Formula & Symmetry & Case & Functional & Remark & Result & measured \\
\hline
Be$_3$ZnSTe$_3$ & #160 & - & RPBE & - & CBM effective mass 0.26 m₀ & - \\
LiCaP & #157 & indium substitutional on lithium (In$_\text{Li}$), on 1 of 9 sublattice sites & HSE06@PBE & - & calculated largest gap near E$_F$ 1.242 eV; calculated energy gap between occupied and unoccupied states 1.242 eV & - \\
Zr$_2$AlN MAX phase & - & neutral nitrogen monovacancy (V$_\text{N}$), 32 atoms per supercell & PBE & - & density of states N(E) averaged over approximately E$_F$ ± 0.4 eV 0.507 states/eV per atom & - \\
GaAlN$_2$ & #156 & manganese substitutional on aluminum (Mn$_\text{Al}$) (site 1 of 2), on 1 of 8 sublattice sites & HSEsol & doubtful & net spin magnetisation per cell 4 μB & - \\
Ga$_5$NP$_4$ & #160 & - & HSE06 & - & calculated largest gap near E$_F$ 0.235 eV; calculated energy gap between occupied and unoccupied states 0.235 eV & - \\
GeBi$_2$Te$_4$ & - & neutral tellurium antisite on the bismuth site (Te$_\text{Bi}$) in a sheet, in-plane strain ε$_{xx}$ = ε$_{yy}$ = +1%, 28 atoms per cell & PW91 & doubtful: the moment doesn't fit the electron count, so bands are partly filled on this k-mesh & net spin magnetisation per cell 0.571 μB; largest single-site spin moment (m$_{max}$) 0.188 μB & - \\
Ca$_2$NbTiO$_6$ & #123 & - & PBEsol & - & heat of formation -3.05 eV atom⁻¹ & - \\
MgZn$_3$O$_4$ & #156 & (11$\bar{2}$0) face, thickness t = 4.9 Å & vdW-DF & - & ionization energy 5.64 eV & - \\
Zr$_3$S$_4$Se$_2$ & #12 & 2D sheet, thickness 1 layer & LDA & - & CBM depth below vacuum 5.49 eV & - \\
MoSeS & - & 2D sheet & PBE & - & nearest-neighbor distance averaged over all atoms 2.452 Å; geometric thickness (center to center of the outermost atoms) 3.444 Å; length of lattice vector a 5.621 Å; average bond length from Se to its 3 closest atoms 2.543 Å; average bond length from S to its 3 closest atoms 2.409 Å & - \\
CsKTeCl$_6$ & #216 & - & revPBE+D3 & - & harmonic average of the effective mass of holes over crystal directions 2.295 m₀; polycrystalline shear modulus in the Voigt-Reuss-Hill approximation 10.07 GPa; Young's modulus (Voigt–Reuss–Hill average) 25.61 GPa; highest Γ-point phonon frequency of the simulation cell 282.2 cm^-1 & - \\
rutile VO$_2$ & #136 & (1 0 0) face, thickness t = 11.3 Å & PBEsol & - & density of states N(E) averaged over approximately E$_F$ ± 0.2 eV 0.471 states/eV per atom; spin polarisation near the Fermi level 81.13 %; largest single-site spin moment (m$_{max}$) 0.915 μB & - \\
theta-Al$_2$O$_3$ & - & (1 0 0) face, thickness t = 5.7 Å & PBEsol & - & specific surface energy 0.72 J/m² & Al2O3 (phase not stated): mean surface energy 0.905 J/m² (polycrystal) \\
wurtzite AlN & #186 & neutral aluminum monovacancy (V$_\text{Al}$), (0001)-oriented, in-plane biaxial strain of -1.5%, supercell size 36 atoms & PBE & - & mean outward displacement of first-shell atoms from the defect site 0.178 Å; maximum host-atom displacement 0.237 Å & - \\
MgZnO$_2$ & #12 & (0 1 0) face, thickness t = 6.0 Å & PBEsol & - & ionization energy 4.94 eV & - \\
PdPtSiGe & Pmc21 & - & LDA & - & heat of formation -0.57 eV atom⁻¹ & - \\